crystal & symmetry & method & remark & energy relative to the P4mm order with 29% unlike pairs [meV/atom] \\
\hline
Pb2CdSnTe4 & Imm2 & MS-B86bl & doubtful: it includes the strain energy of another functional's geometry & -1.557 \\